{"compound": "polar orthorhombic (Pca21) Hf0.25Zr0.75O2 with Sr on 3.12% of the cation sites and compensating vacancies on 1.56% of the O sites", "system": "stress-free, one quasi-random Zr24Hf7SrO63 cell", "method": "PBEsol", "remark": "not checked against measurements", "mean electronic dielectric constant": 5.36}
{"compound": "tetragonal ZrO2 in P42/nmc with Si on 12.5% of cation sites, dopants filling adjacent cation planes in sequence, normal to b of the polar phase", "system": "fully relaxed Zr28Si4O64 supercell", "method": "r2SCAN+rVV10", "remark": "not checked against measurements", "mean electronic dielectric constant": 4.93}
{"compound": "tetragonal (P42/nmc) ZrO2 with Si on 18.8% of the cation sites", "system": "stress-free, one quasi-random Zr26Si6O64 cell", "method": "PBEsol", "remark": "not checked against measurements; the tetragonal cell is distorted, and is tetragonal only on average", "mean electronic dielectric constant": 5.15}
{"compound": "polar orthorhombic (Pca21) HfO2 with Yb on 6.25% of the cation sites and compensating vacancies on 1.56% of the O sites", "system": "no applied stress, one SQS realization with cell contents Hf30Yb2O63", "method": "HSE06", "remark": "not checked against measurements", "mean electronic dielectric constant": 4.36}